{"compound": "hydroxylated (101) face of α-cristobalite (SiO2) bearing 4.9 Q³ silanols per nm²", "system": "etch step (*CH2)SiF2(CH3) + HF(g) + NH3(g) → *CH3 + NH3(g) + SiF3(CH3)(g) (HF breaking the last Si-C back bond, with NH3 as the proton's relay), 1.63 nm² supercell", "method": "r2SCAN+rVV10", "remark": "the saddle covers only a later part of the step; charges from the smooth valence density", "Bader charge on the reacting C in the TS [e]": -1.18, "Bader charge on the reacting Si in the TS [e]": 3.07, "Bader charge on the reacting F in the TS [e]": -0.87, "Bader charge on the reacting N in the TS [e]": -1.31}
{"compound": "amorphous InGaZnO4 bearing 6.9 OH groups per square nanometer", "system": "O atom (in CO2; bonded to C, and to 2 Zn of the surface) of reacted CO2 (turned into CHO3 (with OH from the slab, on In and Zn)), adsorbate coverage of 0.86 per nm²", "method": "PBEsol ΔSCF on r2SCAN+rVV10 geometries", "remark": "its lab check passed, but had no case like this; one small patch, and a learned potential made the glass; the surface is metastable, as it has a lower form; other products may be lower", "binding energy Eb of the oxygen 1s level with respect to the vacuum level of the surface without adsorbates (calibrated to one measured line) [eV]": 537.04, "O 1s core-level shift with respect to the substrate line [eV]": 2.40}
{"compound": "M-phase (P21/c) ZrO2 (111) film with 5 layers of metal ions and vacuum on both sides", "system": "surface loading of 1 H2O for every 49 Å² of each face", "method": "r2SCAN on r2SCAN+rVV10 geometries", "remark": "not checked against measurements; sensitive to the arrangement of H", "unsigned vacuum potential jump ΔV_vac between opposite faces [eV]": 0.00}
{"compound": "polar Pca2₁ HfO2 containing Sr on 3.12% of cation sites together with compensating O-site vacancies on 1.56% of O sites", "system": "film orientation (001), -2% biaxial strain, single quasi-random Hf31SrO63 supercell, lowest unconstrained path located for switching 32 formula units", "method": "r2SCAN+rVV10", "average volume per cation in the transition-state structure [Å3]": 32.54, "computed energy gap (at the transition state) [eV]": 4.32}
{"compound": "organosilicate glass (SiCOH) with one methyl group to three Si (modelled as Si30C10O55H30)", "system": "reaction Si-O + HCl → Si-Cl + H-O of one molecule with one Si-O bond, at one 1.62 Å bond picked as typical, with the attacked Si bonded to 4 O, and the leaving O to 2 Si at an angle of 132° to the bond", "method": "PBE0-D3(BJ) on r2SCAN+rVV10 geometries", "remark": "the glass is a bond-switching model; the highest of 2 saddles", "computed zone-centre energy gap of the cell at the reaction's saddle point [eV]": 7.15}
{"compound": "In-doped rocksalt Al0.67Sc0.33N with 12.5% of the cation sites substituted", "system": "unstressed, disorder represented by a single Al26Sc16In6N48 quasirandom cell", "method": "DFT (r2SCAN)", "remark": "the same calculation in r2SCAN+rVV10 missed its lab check", "E − Ewz [meV per formula unit]": 217.0}
{"compound": "gaseous SnH3(tBu)", "system": "name: (tert-butyl)trihydridotin", "method": "PBE0-D3(BJ)//ωB97X-D3(BJ)", "remark": "not checked against measurements", "vertical IE [eV]": 9.02, "adiabatic ionisation energy [eV]": 8.07}
{"compound": "amorphous TiO2", "system": "reaction Ti-O + NH3 → Ti-NH2 + H-O of one molecule with one Ti-O bond, at one 1.78 Å bond picked for a low transition state, with the attacked Ti bonded to 5 O, and the leaving O to 2 Ti at an angle of 131° to the bond", "method": "transition-state theory on r2SCAN+rVV10", "remark": "not checked against measurements; a learned potential made the glass; other bonds change too; the attacked bond doesn't fully break; no tunnelling or back reaction", "decadic logarithm of the kinetic prefactor in s⁻¹ with the zero-point vibrational term at 25 °C": 14.8, "decadic logarithm of the kinetic prefactor in s⁻¹ with the zero-point vibrational term at 400 °C": 13.5, "decadic logarithm of the kinetic prefactor in s⁻¹ with the zero-point vibrational term at 900 °C": 13.1}
{"compound": "diamond cubic Si", "system": "H-Ag pair (H_{i}–Ag_{Si}), μ_tot(q = +1) = 1 μB, μ_tot(q = 0) = 2 μB", "method": "DD-r2SCAN", "remark": "the spin is unsure", "generalised configuration coordinate offset ΔQ between the +1 and 0 charge states [amu^½ Å]": 2.05, "largest single-atom relaxation between charge states +1 and 0 [Å]": 0.14}
{"compound": "Ru(0001) + 4.0 Cl nm⁻² (terrace)", "system": "etch step *RuO2 + *Cl → RuO2Cl(g) (the Ru is an adatom, and takes Cl from the terrace), surface unit cell of 1.01 nm²", "method": "r2SCAN+rVV10", "Bader charge on the reacting Cl atom in the transition state [e]": -0.51}
{"compound": "4H-SiC(0001), with one OH on each top Si atom", "system": "etch step (*C)3Si(OH) + HCl(g) → (*C)2SiCl(OH) + *CH (HCl breaking the Si-C back bond), 0.98 nm² cell", "method": "HSE06-D3(BJ)//r2SCAN+rVV10 with a ωB97M-V cluster correction", "remark": "r2SCAN+rVV10 missed its lab check on barriers; on the hexagonally stacked one of this polytype's two terraces", "E_act (adsorbed reactants → TS) [eV]": 4.00, "energy of the transition state with respect to the infinitely separated reactants [eV]": 3.69, "reverse barrier [eV]": 0.86}
{"compound": "Cl-covered Si(001)-2×1", "system": "reaction SiH3(g) + Cl* → SiH3Cl(g) (abstraction by a radical) at a surface Ge atom next to Ge, 2.36 nm² cell", "method": "r2SCAN+rVV10", "remark": "not checked against measurements", "reactant adsorption energy (negative if bound) [eV]": -0.15, "energy change on going from the separated reactants to the separated products [eV]": -1.01, "reaction energy from separated reactants to adsorbed products, before desorption [eV]": -1.26, "desorption energy of the gaseous product [eV]": 0.25}